{"formula": "Cl/Al(100) at a coverage of 6.3 atoms/nm²", "case": "recoil ejection of AlCl2 from the surface, recoil group: whole AlCl2, direction: outward normal, Al-Cl bonds to surface: 2, depth of group's Al below highest atom: 1.81 Å, cell: 1.27 nm², temperature: 0 K", "xc": "r2SCAN molecular dynamics", "remark": "this method missed its lab check on differences between elements' cohesive energies; the threshold for a recoil of one of its atoms alone could be quite different", "recoil ejection threshold for Al leaving as AlCl3 [eV]": 2.73}